At the DFT-r2SCAN level, a neutral indium-on-arsenic antisite (site 3 of 6) in monoclinic In6GaNAs6 [Cm] (42-atom cell, μi = μi(pure element)) shows a ΔEf of 2.32 eV.